Simulation summary

crystal	system	theory	vacuum work function [eV]
(111) AuCu3-type Ir3U surface	6.9 Å thick	MVS	4.2